* Na2GeS3 in P21/c: DD-r2SCANH with spin-orbit coupling computed Eg 4.64 eV
* Y5Pd2Te2 in Cmce: r2SCAN+rVV10 computed Eg 0.00 eV
* Ta3S4 in P6_3/m, no. 176: r2SCAN+rVV10 computed Eg 0.00 eV
* Ba5Mg4Au4 in I4/m: r²SCAN computed Eg 0.00 eV
* Sr2ScGaO5 in Ima2, no. 46: HSE06 computed Eg 4.53 eV
* Ag24Mg7SnF48 in P-1: HSE06 computed Eg 0.00 eV
* Ti5NbIr6 in Immm, no. 71: r²SCAN computed Eg 0.00 eV
* Na4CoO3 in Cc: r2SCAN+U computed Eg 1.93 eV